First-principles data

Q: What does DFT (r2SCAN) give for Ir$_2$BeAl (space group Fm-3m)?
A: The rigidity modulus is 137 GPa and the elastic modulus is 349 GPa.

Task: estimate the DFT (r2SCAN) result for MgPtIn (space group F-43m).
Answer: bulk elastic modulus 93 GPa

Task: estimate the hybrid DFT (HSE06) result for Ca$_2$Pt$_3$O$_8$ (space group R-3m).
Answer: calculated smallest direct gap 3.07 eV

Task: estimate the DFT (r2SCAN) result for the (0 0 1) face of Fe$_2$Co$_5$Al (space group Pbam).
Answer: surface energy per unit area 2.45 J m⁻²